Simulation summary

Crystal	Space group	System	Method	Remark	Result
bixbyite indium(III) oxide	-	Be incorporated on the In sublattice, charge 0, spin 1/2, on the In site with 6 O at a mean 2.19 Å, about C1 symmetry, nucleus: In with 6 O at 2.13 to 2.28 Å, 4.75 Å from the atom with the most spin	r2SCAN on HSE06 geometries	a lower, rearranged state exists	indium-115 quadrupole coupling constant eQV_zz/h -83.9 MHz; Voronoi spin population of the atom 0.001 electrons
IGZO	P2/m	Mn incorporated on the Ga sublattice, Ga and Zn ordered in rows, charge -1, spin 5/2, about Cs symmetry, nucleus: In with 6 O at 2.17 to 2.23 Å, 3.66 Å from the atom with the most spin	r2SCAN on HSE06 geometries	-	indium-115 quadrupole coupling constant eQV_zz/h 176 MHz; Voronoi spin population of the atom 0.003 electrons
monoclinic gallium(III) oxide	-	pair made of Fe incorporated on the Ga sublattice and In incorporated on the Ga sublattice, charge +1, spin 2, on the Ga site with 6 O at a mean 2.00 Å and the Ga site with 6 O at a mean 2.00 Å, about C1 symmetry, nucleus: In with 6 O at 2.06 to 2.21 Å, part of the defect, 3.12 Å from the atom with the most spin	DD-PBE0 on HSE06 geometries	the ground state is unsure	indium-115 quadrupole coupling constant eQV_zz/h 168 MHz; Voronoi spin population of the atom 0.004 electrons
wurtzite gallium nitride	P6₃mc	pair made of In incorporated on the Ga sublattice and the F interstitial, charge 0, spin 1/2, about C1 symmetry, nucleus: In with 4 N at 2.12 to 2.14 Å, part of the defect, 3.44 Å from the atom with the most spin	PBEsol on HSE06 geometries	this charge is never the stable one; the sign means little, as η is near 1	indium-115 quadrupole coupling constant eQV_zz/h 80.2 MHz